- bare Cu(111) surface, reaction Ru(chd)(CO)3 → Ru(CO)3* + chd* (Ru(chd)(CO)3 = tricarbonyl(1,3-cyclohexadiene)ruthenium) at a full inhibitor layer of pyridine (bound by pyridine → C5H4N* + ½ H2; 4.7 per nm²), 1.48 nm² cell, gas at 10 Pa: transition-state theory on r²SCAN+rVV10 (remark: not checked against measurements; a surface atom is drawn up, over an unknown barrier; from a constrained structure, not a true saddle; with estimated vibrations) log10 of the pre-exponential factor for the reaction from the adsorbed state in s⁻¹ at 250 °C 14.1, decadic logarithm of the rate coefficient in s⁻¹ for reaction out of the adsorbed state at 250 °C -20.9
- bare Ru(0001), reaction HfCl4 → HfCl3* + Cl* at a full inhibitor layer of trimethoxy(propyl)silane (bound by Si(nPr)(OMe)3 → SiC6H15O3* + ½ H2; 1.9 per nm²), 1.57 nm² cell, gas at 10 Pa: transition-state theory on rev-vdW-DF2//r²SCAN+rVV10 (remark: not checked against measurements; from a constrained structure, not a true saddle; the inhibitors move aside, over an unknown barrier; the top may be a constrained point on the way into the layer; with estimated vibrations) log10 of the net rate per site in s⁻¹ at 250 °C, for this reaction in the absence of competing ones -1.3, log10 of the net rate per site in s⁻¹ at 350 °C, for this reaction in the absence of competing ones -1.2
- bare W(110) surface, reaction SiH3(NSi2H6) → SiH2(NSi2H6)* + H* at a full inhibitor layer of aniline (bound by aniline → C6H6N* + ½ H2; 2.7 per nm²), less one molecule per cell,, 1.48 nm² cell, gas at 10 Pa: transition-state theory on rev-vdW-DF2//r²SCAN+rVV10 (remark: not checked against measurements; from a constrained structure, not a true saddle; with estimated vibrations) log10 of the net rate per site in s⁻¹ at 150 °C, for this reaction in the absence of competing ones 4.4, log10 of the net rate per site in s⁻¹ at 250 °C, for this reaction in the absence of competing ones 4.3, log10 of the net rate per site in s⁻¹ at 350 °C, for this reaction in the absence of competing ones 4.3
- amorphous HfO2 with 6.7 OH per nm², carrying the product of O-H* + Ru(cymene)(chd) → O-Ru(cymene)(chd·H)*, reaction Ru(cymene)(chd·H)* + H2 → Ru(chd·H)(H2)* + cymene (with the co-reactant's H-H bond parted), 1.19 nm² cell: r²SCAN+rVV10 (remark: not checked against measurements; a structure isn't fully relaxed; one patch of a glass that a learned potential made) reaction energy before product desorption, relative to the separated reactants 0.07 eV, ΔE_r for non-interacting reactants going to non-interacting products 0.87 eV, energy of the separated products relative to the separated reactants, with surface annealing 0.36 eV, ΔE_des (gaseous product) 0.80 eV
- hydroxylated hexagonal La2O3(0001), with 10.0 OH per nm², reaction O-H* + RuO4 → O-RuO3(OH)*, 1.20 nm² cell: r²SCAN+rVV10 (remark: the slab has a lower form; the surface has many forms, and lower ones may exist) H–O separation at the saddle point for the bond that forms 1.15 Å, Ru–O separation at the saddle point for the bond that forms 1.88 Å, O–H separation at the saddle point for the bond that breaks 1.26 Å, lower bound on the magnitude of the imaginary vibrational frequency at the transition state 474 cm^-1
- (101)-oriented α-cristobalite SiO2 with surface Si–H species at an areal density of 4.9 nm⁻², reaction Mo(PhEt)2 → Mo(PhEt)* + PhEt (Mo(PhEt)2 = bis(ethylbenzene)molybdenum), 1.63 nm² cell: optB88-vdW//r²SCAN+rVV10 (remark: r2SCAN+rVV10 missed its lab check on barriers; a lower path may exist; from a constrained structure, not a true saddle) E_TS − E_IS, with the adsorbed state as initial state (IS) 2.49 eV, transition-state energy relative to the separated reactants 1.67 eV
- pristine TiN(100), reaction Ru(tmm)(CO)3 → Ru(tmm)(CO)2* + CO* (Ru(tmm)(CO)3 = tricarbonyl(trimethylenemethane)ruthenium) at a full inhibitor layer of isopropanol (bound by iPrOH → C3H7O* + ½ H2; 5.0 per nm²), 1.78 nm² cell, gas at 10 Pa: transition-state theory on rev-vdW-DF2//r²SCAN+rVV10 (remark: not checked against measurements; with estimated vibrations) log k_b (base 10, backward reaction, s⁻¹) at 250 °C -0.2
- wz-CoO(0001) with 5.7 bridging OH nm⁻², as a model of the native oxide on cobalt, inhibitor layer of ethanol (bound by EtOH + OH* → C2H5O* + H2O), 1.40 nm² cell: HSE06-D3(BJ)//r²SCAN+rVV10 (remark: r2SCAN+rVV10 missed its lab check on layers' densities and losses) reaction energy per newly adsorbed molecule as the surface density rises from 0 to 0.7 molecules/nm² -0.12 eV
- bare Mo(110) surface, reaction C8H10N* + H2 → PhNMe2 + H* at a full inhibitor layer of N,N-dimethylaniline (bound by PhNMe2 → C8H10N* + ½ H2; 2.0 per nm²), 1.54 nm² cell, gas at 10 Pa: transition-state theory on optB88-vdW//r²SCAN+rVV10 (remark: r2SCAN+rVV10 missed its lab check on layers' densities and losses) Arrhenius activation energy of the reaction from the adsorbed state at 250 °C 0.60 eV, decadic logarithm of the rate coefficient in s⁻¹ for reaction out of the adsorbed state at 250 °C 4.0, log k_b (base 10, backward reaction, s⁻¹) at 250 °C 4.6, Arrhenius activation energy of the gaseous product's desorption step, 250 °C 2.36 eV, log10 of the desorption rate constant of the gaseous product in s⁻¹ at 250 °C -2.5, log10 of the reactive uptake coefficient at 250 °C -15.4
- β-Si3N4(0001) with 6.0 OH and 6.0 NH per nm², carrying the product of O-H* + RuCpEt(CO)2 → O-Ru(C5H5)(CO)2* + C2H6, H2 adsorbed, 1.50 nm² cell, gas at 10 Pa: transition-state theory on r²SCAN+rVV10 (remark: not checked against measurements; the slab has a lower form) log10 of the fractional coverage of physisorbed or chemisorbed intact molecules in equilibrium with the gas at 250 °C, not counting reactions -7.8
- hydroxylated monoclinic ZrO2(-111), with 4.5 bridging OH per nm², carrying the product of O-H* + Ru(cymene)(chd) → O-Ru(cymene)(chd·H)*, H2 adsorbed, 1.33 nm² cell, gas at 10 Pa: transition-state theory on ωB97M-V//r²SCAN+rVV10 (remark: not checked against measurements) log10 of the fractional coverage of physisorbed or chemisorbed intact molecules in equilibrium with the gas at 250 °C, not counting reactions -8.4
- Si(100)-(2×1), with one H on each dimer atom, carrying the product of Ru(chd)(CO)3 → Ru(chd)(CO)2* + CO, reaction RuH(chd)(CO)2* + H2 → RuH(chd)(CO)(H2)* + CO, 1.18 nm² cell: HSE06-D3(BJ)//r²SCAN+rVV10 (remark: not checked against measurements; other bonds change too) reaction energy before product desorption, relative to the separated reactants 1.15 eV, ΔE_r for non-interacting reactants going to non-interacting products 1.33 eV, ΔE_des (gaseous product) 0.18 eV